* ordered In0.5Al0.5P in P-4m2, substitutional Ti on the Al site: r2SCAN meta-GGA closest titanium–phosphorus distance, charge state 0 2.45 Å, displacement of Ti from the lattice site in charge state 0 0.00 Å, closest titanium–phosphorus distance, charge state -1 2.47 Å, displacement of Ti from the lattice site in charge state -1 0.01 Å